{"formula": "IGZO", "sg": "P2/m", "case": "(N_{O} + Ga_{Zn}) complex, Ga and Zn ordered in rows, charge +1, spin 1/2, on the O site with 2 Ga and 2 Zn at a mean 2.03 Å, about Cs symmetry, nucleus: O with 2 Ga at 1.89 to 2.17 Å and 2 Zn at 1.96 to 1.99 Å, 2.79 Å from the atom with the most spin, mean of 2 alike", "xc": "PBEsol on HSE06 geometries", "¹⁷O hyperfine coupling (Axx + Ayy + Azz)/3 [MHz]": -8.43, "¹⁷O anisotropic HFCC A_aniso (A∥ = A_iso + 2A_aniso) [MHz]": -6.72, "spin density integrated over the atom's Voronoi cell [electrons]": 0.039}
{"formula": "θ-alumina", "case": "point defect V_{Al}, charge 0, spin 3/2, on the Al site with 4 O at a mean 1.77 Å, about C2 symmetry, nucleus: O with 4 Al at 1.81 to 2.03 Å, 2.63 Å from the atom with the most spin, mean of 4 alike", "xc": "HSE06", "remark": "the ground state is unsure", "¹⁷O hyperfine coupling (Axx + Ayy + Azz)/3 [MHz]": -2.16, "¹⁷O anisotropic HFCC A_aniso (A∥ = A_iso + 2A_aniso) [MHz]": -1.81, "oxygen-17 quadrupole coupling constant (QCC) [MHz]": -0.99, "asymmetry parameter η": 0.64, "spin density integrated over the atom's Voronoi cell [electrons]": 0.028, "Ns↑ − Ns↓ in the atom's PAW sphere [electrons]": 0.001}
{"formula": "α-quartz silica", "case": "point defect Fe_{Si}, charge -2, spin 2, about C2 symmetry, nucleus: O with 2 Si at 1.60 to 1.61 Å, 3.54 Å from the atom with the most spin, mean of 2 alike", "xc": "PBEsol on HSE06 geometries", "¹⁷O hyperfine coupling (Axx + Ayy + Azz)/3 [MHz]": 0.27, "¹⁷O anisotropic HFCC A_aniso (A∥ = A_iso + 2A_aniso) [MHz]": -0.24, "oxygen-17 quadrupole coupling constant (QCC) [MHz]": -5.44, "spin density integrated over the atom's Voronoi cell [electrons]": 0.001}
{"formula": "monoclinic hafnium oxide", "case": "point defect B_{Hf}, charge 0, spin 1/2, about C1 symmetry, nucleus: O with 3 Hf at 2.08 to 2.19 Å and 1 O at 2.19 Å, 2.19 Å from the atom with the most spin", "xc": "HSE06", "¹⁷O hyperfine coupling (Axx + Ayy + Azz)/3 [MHz]": -57.1, "¹⁷O anisotropic HFCC A_aniso (A∥ = A_iso + 2A_aniso) [MHz]": -50.4, "oxygen-17 quadrupole coupling constant (QCC) [MHz]": -5.52, "asymmetry parameter η": 0.43, "spin density integrated over the atom's Voronoi cell [electrons]": 0.309, "Ns↑ − Ns↓ in the atom's PAW sphere [electrons]": 0.009}
{"formula": "β-gallium oxide", "case": "point defect Ni_{Ga}, charge -1, spin 1, on the Ga site with 6 O at a mean 2.00 Å, about Cs symmetry, nucleus: O with 2 Ga at 1.80 to 1.90 Å and 1 Ni at 2.03 Å, 2.03 Å from the atom with the most spin, mean of 2 alike", "xc": "r2SCAN on HSE06 geometries", "remark": "in a test radical the isotropic part was over 25% off the all-electron value", "¹⁷O hyperfine coupling (Axx + Ayy + Azz)/3 [MHz]": -25.3, "¹⁷O anisotropic HFCC A_aniso (A∥ = A_iso + 2A_aniso) [MHz]": -5.14}
{"formula": "bixbyite indium oxide", "sg": "Ia-3", "case": "(V_{O} + Mg_{In}) complex, charge +2, spin 1/2, on the In site with 6 O at a mean 2.19 Å, about C1 symmetry, nucleus: O with 1 Mg at 2.03 Å and 3 In at 2.19 to 2.36 Å, 2.44 Å from the atom with the most spin", "xc": "r2SCAN on HSE06 geometries", "remark": "in a test radical the isotropic part was over 25% off the all-electron value", "¹⁷O hyperfine coupling (Axx + Ayy + Azz)/3 [MHz]": -56.7, "¹⁷O anisotropic HFCC A_aniso (A∥ = A_iso + 2A_aniso) [MHz]": -50.9}
{"formula": "sinoite (disilicon dinitride oxide)", "case": "(C_{N} + C_{N}) complex, charge +1, spin 1/2, about C1 symmetry, nucleus: O with 2 Si at 1.61 to 1.63 Å, 2.82 Å from the atom with the most spin", "xc": "r2SCAN on HSE06 geometries", "remark": "this charge is never the stable one; in a test radical the isotropic part was over 25% off the all-electron value", "¹⁷O hyperfine coupling (Axx + Ayy + Azz)/3 [MHz]": -2.48, "¹⁷O anisotropic HFCC A_aniso (A∥ = A_iso + 2A_aniso) [MHz]": -5.12}
{"formula": "wurtzite ZnO", "sg": "P63mc", "case": "Sn on Zn's site, charge +1, spin 1/2, about C3v symmetry, nucleus: O with 1 Sn at 2.02 Å and 3 Zn at 2.04 Å, 2.02 Å from the atom with the most spin, mean of 4 alike", "xc": "r2SCAN on HSE06 geometries", "remark": "probably depends on the cell's size; in a test radical the isotropic part was over 25% off the all-electron value", "¹⁷O hyperfine coupling (Axx + Ayy + Azz)/3 [MHz]": -105, "¹⁷O anisotropic HFCC A_aniso (A∥ = A_iso + 2A_aniso) [MHz]": -7.07}
{"formula": "ordered Hf0.5Zr0.5O2", "sg": "Pc", "case": "point defect V_{O}, polar orthorhombic phase, Hf and Zr in alternate (001) planes, charge +1, spin 1/2, on the O site with 1 Hf and 2 Zr at a mean 2.11 Å, about C1 symmetry, nucleus: O with 2 Zr at 2.06 to 2.13 Å and 1 Hf at 2.15 Å, 2.13 Å from the atom with the most spin", "xc": "r2SCAN on HSE06 geometries", "remark": "in a test radical the isotropic part was over 25% off the all-electron value", "¹⁷O hyperfine coupling (Axx + Ayy + Azz)/3 [MHz]": -10.7, "¹⁷O anisotropic HFCC A_aniso (A∥ = A_iso + 2A_aniso) [MHz]": -3.52}
{"formula": "monoclinic ZrO2", "sg": "P21/c", "case": "interstitial C, charge -1, spin 1/2, about C1 symmetry, nucleus: O with 4 Zr at 2.13 to 2.34 Å, 2.62 Å from the atom with the most spin", "xc": "r2SCAN on HSE06 geometries", "remark": "this charge is never the stable one; in a test radical the isotropic part was over 25% off the all-electron value", "¹⁷O hyperfine coupling (Axx + Ayy + Azz)/3 [MHz]": -6.30, "¹⁷O anisotropic HFCC A_aniso (A∥ = A_iso + 2A_aniso) [MHz]": -3.16}
{"formula": "hafnium silicate", "sg": "I4_1/amd", "case": "point defect V_{O}, charge -3, spin 1/2, about Cs symmetry, nucleus: O with 1 Si at 1.78 Å and 2 Hf at 2.05 to 2.17 Å, 3.79 Å from the atom with the most spin, mean of 2 alike", "xc": "DD-PBE0 on HSE06 geometries", "remark": "the state is in doubt", "¹⁷O hyperfine coupling (Axx + Ayy + Azz)/3 [MHz]": -21.8, "¹⁷O anisotropic HFCC A_aniso (A∥ = A_iso + 2A_aniso) [MHz]": -1.62, "oxygen-17 quadrupole coupling constant (QCC) [MHz]": 2.52, "spin density integrated over the atom's Voronoi cell [electrons]": 0.016}
{"formula": "β-Si3N4", "sg": "P63/m", "case": "O on N's site next to a vacancy of N, charge -1, spin 1/2, on the N site with 3 Si at a mean 1.73 Å and the N site with 3 Si at a mean 1.74 Å, about Cs symmetry, nucleus: O with 2 Si at 1.64 to 1.65 Å, part of the defect, 2.77 Å from the atom with the most spin", "xc": "PBEsol on HSE06 geometries", "¹⁷O hyperfine coupling (Axx + Ayy + Azz)/3 [MHz]": -23.0, "¹⁷O anisotropic HFCC A_aniso (A∥ = A_iso + 2A_aniso) [MHz]": -2.11, "oxygen-17 quadrupole coupling constant (QCC) [MHz]": -5.07, "spin density integrated over the atom's Voronoi cell [electrons]": 0.029}